DFT results

r2SCAN gives CoCu$_{2}$O$_{2}$S$_{2}$Sr$_{2}$ in I4/mmm a highest phonon frequency of 625 cm-1, a highest longitudinal phonon frequency at gamma of 584 cm-1, a mean phonon frequency of 200 cm-1, a Debye temperature of the mean phonon frequency of 384 K, a widest phonon gap of 0 cm-1 and a zero point energy of 37.2 meV/atom.
r2SCAN gives Hf2Ni in I4/mcm a resistivity rise at 300 K of 0.35 % per K, a resistivity at 77 K of 23 μΩ cm, a resistivity of 8nm wire along best of three axes at 300 K of 110 μΩ cm, a current weighted mean free path at 300 K of 3.2 nm, a Drude lifetime at 300 K of 11 fs and an electronic thermal conductivity by Wiedemann Franz at 300 K of 6.5 W/(m K).
r2SCAN + spin-orbit coupling predicts that Ba$_{2}$NO$_{3}$Ta in Cmcm has a undoped carriers of each sign (900 K) of 2.1e+16 per cm³.
r2SCAN predicts that CCsN$_{5}$ in P2$_{1}$/c has a rms displacement along one axis at 0 K (Cs) of 0.051 Å, a rms displacement along one axis at 0 K (C) of 0.061 Å and a rms displacement along one axis at 0 K (N) of 0.069 Å.
r2SCAN + spin-orbit coupling predicts that electron carriers in NaCl-type magnesium selenide has a Seebeck coefficient at 600 K (doping 1e+18 per cm³) of -529 μV/K, a Seebeck coefficient at 600 K (doping 1e+19 per cm³) of -333 μV/K, a Seebeck coefficient at 600 K (doping 1e+20 per cm³) of -152 μV/K and a Seebeck coefficient at 600 K (doping 1e+21 per cm³) of -43 μV/K.
r2SCAN+U gives alpha-nickel pyrophosphate a vibrational free energy (50 K) of 93 meV/atom, a vibrational free energy (100 K) of 92 meV/atom, a vibrational free energy (200 K) of 85 meV/atom, a vibrational free energy (298 K) of 72 meV/atom, a vibrational free energy (600 K) of 1 meV/atom and a vibrational free energy (1000 K) of -144 meV/atom.
r2SCAN gives CeHf$_{3}$O$_{8}$ in P$\bar{1}$ (temperature: 300 K) a median free path (heat carriers) of 13 nm, a median speed (heat carriers) of 2.5 km/s and a median lifetime (heat carriers) of 5.3 ps.
r2SCAN+rVV10 predicts that As$_{2}$K$_{4}$Pt in R$\bar{3}$m has a rms displacement along one axis at 298 K (K) of 0.175 Å, a rms displacement along one axis at 298 K (Pt) of 0.140 Å and a rms displacement along one axis at 298 K (As) of 0.158 Å.
r2SCAN+U gives BaCaVO(PO4)2 in P21/c a mean on site force constant (Ba) of 77 N/m, a mean on site force constant (Ca) of 124 N/m, a mean on site force constant (V) of 532 N/m, a mean on site force constant (P) of 1004 N/m and a mean on site force constant (O) of 327 N/m.
r2SCAN + spin-orbit coupling gives holes in the valence band of cesium aluminate in Fd$\bar{3}$m a Seebeck coefficient at 900 K (doping 1e+18 per cm³) of 840 μV/K, a Seebeck coefficient at 900 K (doping 1e+19 per cm³) of 642 μV/K, a Seebeck coefficient at 900 K (doping 1e+20 per cm³) of 444 μV/K and a Seebeck coefficient at 900 K (doping 1e+21 per cm³) of 245 μV/K.
r2SCAN+U gives Ni$_{4}$O$_{9}$Ta$_{2}$ in P$\bar{3}$c1 a mean phonon frequency (Ni) of 217 cm-1, a mean phonon frequency (Ta) of 175 cm-1 and a mean phonon frequency (O) of 458 cm-1.
r2SCAN predicts that AgCu$_{2}$PS$_{4}$ in I$\bar{4}$2m has a rms displacement along one axis at 0 K (Ag) of 0.053 Å, a rms displacement along one axis at 0 K (Cu) of 0.055 Å, a rms displacement along one axis at 0 K (P) of 0.046 Å and a rms displacement along one axis at 0 K (S) of 0.051 Å.
HSE06 + spin-orbit coupling predicts that electron carriers in AgBr$_{5}$Pb$_{2}$ in C2/c has a Seebeck coefficient at 300 K (doping 1e+18 per cm³) of -638 μV/K, a Seebeck coefficient at 300 K (doping 1e+19 per cm³) of -440 μV/K, a Seebeck coefficient at 300 K (doping 1e+20 per cm³) of -243 μV/K and a Seebeck coefficient at 300 K (doping 1e+21 per cm³) of -64 μV/K.
r2SCAN gives In 3d core electrons in In$_{2}$S$_{2}$Te in I4$_{1}$md (reference: indium, in space group 139) a binding energy from the valence band top of 444.03 eV, a binding energy shift of 0.13 eV, an initial state part of the shift of -0.84 eV and a screening part of the shift of 0.96 eV.
r2SCAN gives AgF$_{6}$Te in Fm$\bar{3}$m a mean on site force constant (Ag) of 100 N/m, a mean on site force constant (Te) of 513 N/m and a mean on site force constant (F) of 70 N/m.
r2SCAN+rVV10 gives AlInMnSe$_{4}$ in I$\bar{4}$ a vibrational free energy (50 K) of 30 meV/atom, a vibrational free energy (100 K) of 25 meV/atom, a vibrational free energy (200 K) of 3 meV/atom, a vibrational free energy (298 K) of -29 meV/atom, a vibrational free energy (600 K) of -171 meV/atom and a vibrational free energy (1000 K) of -419 meV/atom.
r2SCAN + spin-orbit coupling predicts that holes in the valence band of Al$_{2}$S$_{2}$Se in I4$_{1}$md has a Seebeck coefficient at 600 K (doping 1e+18 per cm³) of 772 μV/K, a Seebeck coefficient at 600 K (doping 1e+19 per cm³) of 574 μV/K, a Seebeck coefficient at 600 K (doping 1e+20 per cm³) of 376 μV/K and a Seebeck coefficient at 600 K (doping 1e+21 per cm³) of 181 μV/K.
r2SCAN+rVV10 and r2SCAN gives 2H-tungsten diselenide in P6$_{3}$/mmc a strongest infrared line of 248 cm-1, a strongest infrared line's intensity of 26.6 km/mol, a total infrared intensity of 30.6 km/mol and a highest polar longitudinal frequency of 309 cm-1.
r2SCAN gives LiB13C2 in Imma a vibrational free energy (50 K) of 131 meV/atom, a vibrational free energy (100 K) of 131 meV/atom, a vibrational free energy (200 K) of 129 meV/atom, a vibrational free energy (298 K) of 125 meV/atom, a vibrational free energy (600 K) of 87 meV/atom and a vibrational free energy (1000 K) of -9 meV/atom.
r2SCAN+rVV10 and r2SCAN gives Tl2AgI3 in R-3 a mean longitudinal polar phonon of 11 meV.
r2SCAN predicts that scandium(III) sulfide in R$\bar{3}$ (temperature: 600 K) has a lattice thermal conductivity of 2.9 W/(m K), an isotopically pure lattice thermal conductivity of 2.9 W/(m K), a lattice thermal conductivity in 100 nm grains of 2.2 W/(m K), a lattice thermal diffusivity of 1.6 mm²/s, an isochoric heat capacity of 1.85 MJ/(m³ K) and a heat capacity weighted anharmonic linewidth percent of frequency of 3.2.
r2SCAN+rVV10 gives Al$_{2}$Te$_{6}$Zn$_{3}$ in R3 (temperature: 600 K) a frequency below which heat is carried in 100 nm grains (50%) of 38 cm-1 and a frequency below which heat is carried in 100 nm grains (90%) of 75 cm-1.
r2SCAN + spin-orbit coupling predicts that electron carriers in rock-salt lead selenide in Fm$\bar{3}$m (remark: The undoped crystal's own electrons and holes change the coefficient by 10 μV/K or more up to 10¹⁸ per cm³ at 300 K, up to 10¹⁹ at 600 K and up to 10¹⁹ at 900 K, and the second set's often at heavier doping and lower temperature too. Those values hang on the gap, and on giving electrons and holes the same relaxation time. r2SCAN usually makes a gap too narrow. HSE06 gives these bands a gap of 0.14 eV) has a Seebeck coefficient at 600 K (doping 1e+18 per cm³) of -42 μV/K, a Seebeck coefficient at 600 K (doping 1e+19 per cm³) of -162 μV/K and a Seebeck coefficient at 600 K (doping 1e+20 per cm³) of -102 μV/K.
r2SCAN gives Ru$_{7}$Ta in P$\bar{6}$m2 a mean linear thermal expansion at 300 K of 6.6 ppm/K, a mean linear thermal expansion from 300 to 1000 K of 7.0 ppm/K, a fully quasi harmonic thermal expansion at 300 K of 6.9 ppm/K, an electrons part of thermal expansion of 0.1 ppm/K, a mean Gruneisen parameter at 300 K of 2.15 and a thermal pressure at 300 K of 6.1 MPa/K.
r2SCAN+U and HSE06 gives Ni$_{2}$O$_{6}$PdTi in R3 an elastic constant (C11) of 336 GPa, an elastic constant (C12) of 153 GPa, an elastic constant (C13) of 158 GPa, an elastic constant (C33) of 296 GPa, an elastic constant (C44) of 106 GPa and an elastic constant (C14) of -5.0 GPa.
HSE06 + spin-orbit coupling predicts that holes in Ba2ZnS3 in Pnma has a highest power factor over relaxation time (300 K) of 5.8 ×10¹⁰ W/(m K² s), a highest power factor over relaxation time (600 K) of 11 ×10¹⁰ W/(m K² s) and a highest power factor over relaxation time (900 K) of 15 ×10¹⁰ W/(m K² s).
r2SCAN gives NaBa3BiO6 in R-3c (at 300 K) a cubic forces at classical thermal displacements percent of harmonic of 18, a four phonon percent of heat carrying phonons scattering of 6 and a tunnelling percent of conductivity of 10.
r2SCAN+rVV10 predicts that TbFe(CN)$_{6}$·4H$_{2}$O in Cmcm has a vibrational free energy (50 K) of 163 meV/atom, a vibrational free energy (100 K) of 162 meV/atom, a vibrational free energy (200 K) of 153 meV/atom, a vibrational free energy (298 K) of 139 meV/atom, a vibrational free energy (600 K) of 67 meV/atom and a vibrational free energy (1000 K) of -74 meV/atom.
r2SCAN predicts that D019 Fe3Ge in P63/mmc has a highest phonon frequency of 292 cm-1, a mean phonon frequency of 185 cm-1, a Debye temperature of the mean phonon frequency of 355 K, a widest phonon gap of 0 cm-1, a zero point energy of 34.4 meV/atom and an isochoric specific heat at 298 K of 0.387 J/(g K).
r2SCAN+rVV10 gives ZnGeSe2 in P3m1 a rms displacement at 298 K (Zn, c) of 0.119 Å, a rms displacement at 298 K (Zn, perpendicular to c) of 0.110 Å, a rms displacement at 298 K (Ge, c) of 0.114 Å, a rms displacement at 298 K (Ge, perpendicular to c) of 0.122 Å, a rms displacement at 298 K (Se, c) of 0.108 Å and a rms displacement at 298 K (Se, perpendicular to c) of 0.102 Å.
r2SCAN+U gives CrCsF$_{4}$ in P$\bar{6}$2m (remark: has imaginary modes) a most imaginary phonon frequency of -22 cm-1, a highest phonon frequency of 642 cm-1 and a highest longitudinal phonon frequency at gamma of 642 cm-1.
r2SCAN gives Zn2GeSiAs4 in I-4 a highest polar longitudinal frequency of 391 cm-1.